gas-phase reaction SbH3 → SbH + H2 | PBE0-D3(BJ) (remark: not checked against measurements) | heat of reaction at 298 K (ΔH, negative if exothermic) 108.2 kJ/mol | reaction entropy at 298 K and 1 bar 109 J/(mol K)
gas-phase reaction AlH(CH3)Cl → AlCl + CH4 | optB88-vdW//PBE0-D3(BJ) (remark: not checked against measurements) | ΔH_rxn at 298 K 51.0 kJ/mol